First-principles data

| Formula | Space group | Case | Functional | Remark | Result |
|---|---|---|---|---|---|
| Ba$_2$In$_2$O$_5$ | C2/m | substitutional Ga impurity at the In site, 1 out of 8 | r2SCAN+rVV10 | doubtful: it includes the strain energy of another functional's geometry | substitutional energy -0.7 eV |
| Fr$_2$AsP$_2$ | Fmmm | neutral Fr vacancy (8-fold site), 30 atoms per supercell | optB86b-vdW | - | calculated largest energy gap near the Fermi level 0.719 eV; calculated HOMO-LUMO energy gap ΔE$_{HL}$ 0.000 eV |
| Rb2PdBrCl2I | Amm2 | - | r2SCAN meta-GGA | - | Θ$_D$ (elastic) 139.1 K |
| TaCr$_2$ | Fd$\bar{3}$m | substitutional Zr impurity at the Cr site, 1 out of 16 | HSE06 hybrid DFT | doubtful: it includes the strain energy of another functional's geometry | substitutional energy 0.6 eV |